DFT results

crystal; case; functional; remark; result
the reaction Rh(CH2CHCHCH2)(Cp)* → Rh(cyclo[CCHCHCHCH])(CH2CHCHCH2)* + H* on Rh(111); -; harmonic transition-state theory on RPBE//rev-vdW-DF2; -; "log10 k_fwd (s⁻¹) at 200 °C 6.4; log10 k_fwd (s⁻¹) at 300 °C 7.4; log10 k_fwd (s⁻¹) at 400 °C 8.2; common logarithm of the rate constant of the back reaction in s⁻¹ per site, at 300 °C and unit coverages 1.9; base-10 logarithm of the reactive sticking coefficient at 300 °C -5.2"
the reaction CH2CH* → CH2C* + H* on Si-terminated Mo3Si(110); -; harmonic transition-state theory on RPBE//rev-vdW-DF2; -; "log10 k_fwd (s⁻¹) at 200 °C 6.7; log10 k_fwd (s⁻¹) at 300 °C 7.8; log10 k_fwd (s⁻¹) at 400 °C 8.6; common logarithm of the rate constant of the back reaction in s⁻¹ per site, at 300 °C and unit coverages 10.5"
OH* + * → H* + O* on Si-terminated tetragonal WSi2(112), with * a surface site; -; harmonic transition-state theory on rev-vdW-DF2; "this method missed its lab check on barriers; the surface itself rearranges"; "log10 k_fwd (s⁻¹) at 200 °C -1.1; log10 k_fwd (s⁻¹) at 300 °C 1.2; log10 k_fwd (s⁻¹) at 400 °C 2.9; common logarithm of the rate constant of the back reaction in s⁻¹ per site, at 300 °C and unit coverages 0.0"
elementary step HCOOH* → HCOO* + H* on EtCp-covered Ru(0001) (1.9 EtCp nm⁻²); A = 1.59 nm²; harmonic transition-state theory on optB88-vdW//rev-vdW-DF2; the same calculation in rev-vdW-DF2 missed its lab check on clean surfaces' barriers; "log10 k_fwd (s⁻¹) at 200 °C 13.0; log10 k_fwd (s⁻¹) at 300 °C 13.1; log10 k_fwd (s⁻¹) at 400 °C 13.1; common logarithm of the rate constant of the back reaction in s⁻¹ per site, at 300 °C and unit coverages 1.9"
C2H2(ads) → 2 CH(ads) on Pt(111); -; harmonic transition-state theory on rev-vdW-DF2; "this method missed its lab check on barriers; no saddle, as the path falls straight to the products"; "log10 k_fwd (s⁻¹) at 200 °C 3.4; log10 k_fwd (s⁻¹) at 300 °C 5.0; log10 k_fwd (s⁻¹) at 400 °C 6.2; common logarithm of the rate constant of the back reaction in s⁻¹ per site, at 300 °C and unit coverages -0.9; base-10 logarithm of the reactive sticking coefficient at 300 °C 0.0"
HF_ads → F_ads + H_ads on NiSi(111), Ni/Si-terminated; -; harmonic transition-state theory on optB88-vdW//rev-vdW-DF2; the same calculation in rev-vdW-DF2 missed its lab check on barriers; "log10 k_fwd (s⁻¹) at 200 °C 9.6; log10 k_fwd (s⁻¹) at 300 °C 9.9; log10 k_fwd (s⁻¹) at 400 °C 10.1; common logarithm of the rate constant of the back reaction in s⁻¹ per site, at 300 °C and unit coverages -8.1; base-10 logarithm of the reactive sticking coefficient at 300 °C -1.9"
reaction Si(CH3)(N(CH3)2)* → SiN(CH3)2* + CH3* on Mo(110); -; harmonic transition-state theory on optB88-vdW//rev-vdW-DF2; the same calculation in rev-vdW-DF2 missed its lab check on barriers; "log10 k_fwd (s⁻¹) at 200 °C 3.1; log10 k_fwd (s⁻¹) at 300 °C 4.9; log10 k_fwd (s⁻¹) at 400 °C 6.1; common logarithm of the rate constant of the back reaction in s⁻¹ per site, at 300 °C and unit coverages 2.4"
H loss from Si3H8* to form SiH3SiH2SiH2* and H* on the Si-terminated (111) facet of C54-type TiSi2 already bearing 10.3 Cl adatoms per nm²; A = 1.36 nm²; harmonic transition-state theory on RPBE//rev-vdW-DF2; "the surface itself rearranges; the layer rearranges into a lower form than its reference; an adsorbed state may be short-lived; it may split as it lands; the layer has a lower arrangement that the search missed; counts from the reactant's rearranged layer; the top may be too high, as its layer is in a higher form than the reactant's; may include a further rebuilding of the surface; the reactant is unbound in this method, so this means little"; "log10 k_fwd (s⁻¹) at 200 °C -18.7; log10 k_fwd (s⁻¹) at 300 °C -13.3; log10 k_fwd (s⁻¹) at 400 °C -9.6"
CHCHCC(a) → CHCHC(a) + C(a), Al3Ti(110), Al termination; -; harmonic transition-state theory on optB88-vdW//rev-vdW-DF2; the same calculation in rev-vdW-DF2 missed its lab check on barriers; "log10 k_fwd (s⁻¹) at 200 °C -0.6; log10 k_fwd (s⁻¹) at 300 °C 1.7; log10 k_fwd (s⁻¹) at 400 °C 3.4; common logarithm of the rate constant of the back reaction in s⁻¹ per site, at 300 °C and unit coverages 5.3"
loss of one H atom from adsorbed CH3CH2CH2CH to the Al/Ni-terminated NiAl(110) surface, leaving CH3CH2CH2C* and H*; -; harmonic transition-state theory on RPBE//rev-vdW-DF2; -; "log10 k_fwd (s⁻¹) at 200 °C 11.2; log10 k_fwd (s⁻¹) at 300 °C 11.6; log10 k_fwd (s⁻¹) at 400 °C 12.0; common logarithm of the rate constant of the back reaction in s⁻¹ per site, at 300 °C and unit coverages 7.6"
Al(CH3)3* → Al(CH3)2* + CH3* on Al-terminated θ-CuAl2(001); -; harmonic transition-state theory on r2SCAN+rVV10//rev-vdW-DF2; the same calculation in rev-vdW-DF2 missed its lab check on barriers; "log10 k_fwd (s⁻¹) at 200 °C 10.4; log10 k_fwd (s⁻¹) at 300 °C 10.6; log10 k_fwd (s⁻¹) at 400 °C 10.7; common logarithm of the rate constant of the back reaction in s⁻¹ per site, at 300 °C and unit coverages 10.3; base-10 logarithm of the reactive sticking coefficient at 300 °C 0.0"
decomposition of adsorbed CO2 to adsorbed CO and adsorbed O on silicon-terminated tetragonal MoSi2(112) with 12.1 preadsorbed oxygen atoms per square nanometer; A = 1.24 nm²; harmonic transition-state theory on optB88-vdW//rev-vdW-DF2; "the same calculation in rev-vdW-DF2 missed its lab check on clean surfaces' barriers; the surface itself rearranges; the layer has a lower arrangement that the search missed; the barrier may be too high, as the path starts above the reactants' lowest state; the layer rearranges into a higher form than its reference, and a lower one may exist; may include a further rebuilding of the surface"; "log10 k_fwd (s⁻¹) at 200 °C 4.1; log10 k_fwd (s⁻¹) at 300 °C 5.7; log10 k_fwd (s⁻¹) at 400 °C 6.8"
the reaction NbF2* → NbF* + F* on Si-terminated NbSi2(10-12); -; harmonic transition-state theory on optB88-vdW//rev-vdW-DF2; "the same calculation in rev-vdW-DF2 missed its lab check on barriers; the surface itself rearranges; the saddle has no imaginary mode on a rigid slab"; "log10 k_fwd (s⁻¹) at 200 °C 7.2; log10 k_fwd (s⁻¹) at 300 °C 8.2; log10 k_fwd (s⁻¹) at 400 °C 8.9"
the reaction SiHF2* → SiF2* + H* on Ir(211); -; harmonic transition-state theory on RPBE//rev-vdW-DF2; the saddle is mainly another motion than the bond's breaking; "log10 k_fwd (s⁻¹) at 200 °C 12.2; log10 k_fwd (s⁻¹) at 300 °C 12.2; log10 k_fwd (s⁻¹) at 400 °C 12.2; common logarithm of the rate constant of the back reaction in s⁻¹ per site, at 300 °C and unit coverages 1.0"
the reaction cyclo[CH2CH2CH2CH2CH]* → cyclo[CH2CH2CH2CHCH]* + H* on N-terminated ε-TaN(10-11); -; harmonic transition-state theory on optB88-vdW//rev-vdW-DF2; the same calculation in rev-vdW-DF2 missed its lab check on barriers; "log10 k_fwd (s⁻¹) at 200 °C 11.2; log10 k_fwd (s⁻¹) at 300 °C 11.6; log10 k_fwd (s⁻¹) at 400 °C 11.9; common logarithm of the rate constant of the back reaction in s⁻¹ per site, at 300 °C and unit coverages 4.5"
elementary step SiClF* + * → SiF* + Cl* on TaSi2(10-12) with Si termination; -; harmonic transition-state theory on optB88-vdW//rev-vdW-DF2; "the same calculation in rev-vdW-DF2 missed its lab check on barriers; the saddle is mainly another motion than the bond's breaking"; "log10 k_fwd (s⁻¹) at 200 °C 8.4; log10 k_fwd (s⁻¹) at 300 °C 9.0; log10 k_fwd (s⁻¹) at 400 °C 9.5; common logarithm of the rate constant of the back reaction in s⁻¹ per site, at 300 °C and unit coverages 5.5"